Computed values

G₀W₀@HSE06 predicts that Ba₂BiAlO₆ in Fm-3m, no. 225 (start: HSE06, carriers: electrons) has a G₀W₀ conduction-band effective mass in the light-mass direction of 0.21 m₀, a G₀W₀ conduction-band effective mass in the heavy-mass direction of 0.21 m₀, an assured G0W0 electron DOS effective mass of 0.20 m₀, a G0W0 Fermi surface complexity factor for electrons of 1 and an assured electron Fermi-surface complexity factor N_v*K* at the G₀W₀ level of 1.

G₀W₀@r2SCAN gives TlScZr₂Se₆ in R-3, no. 148 (start: r²SCAN, carriers: electrons) a G₀W₀ conduction-band effective mass in the light-mass direction of 0.49 m₀, a G₀W₀ conduction-band effective mass in the heavy-mass direction of 1.22 m₀, an assured G0W0 electron DOS effective mass of 1.67 m₀, a G0W0 Fermi surface complexity factor for electrons of 4.5 and an assured electron Fermi-surface complexity factor N_v*K* at the G₀W₀ level of 4.5.

G₀W₀@r2SCAN gives ordered K₀.₅Na₀.₅NbSe₂ in P-3m1, no. 164 (start: r²SCAN, carriers: electrons) a G₀W₀ conduction-band effective mass in the light-mass direction of 0.50 m₀, a G₀W₀ conduction-band effective mass in the heavy-mass direction of 0.94 m₀, an assured G0W0 electron DOS effective mass of 2.58 m₀, a G0W0 Fermi surface complexity factor for electrons of 6.7 and an assured electron Fermi-surface complexity factor N_v*K* at the G₀W₀ level of 6.7.

G₀W₀@r2SCAN gives MgIn3Sb3Te in R3m (start: r²SCAN, carriers: electrons) a G₀W₀ conduction-band effective mass in the light-mass direction of 0.08 m₀, a G₀W₀ conduction-band effective mass in the heavy-mass direction of 0.10 m₀, an assured G0W0 electron DOS effective mass of 0.08 m₀, a G0W0 Fermi surface complexity factor for electrons of 0.9 and an assured electron Fermi-surface complexity factor N_v*K* at the G₀W₀ level of 0.9.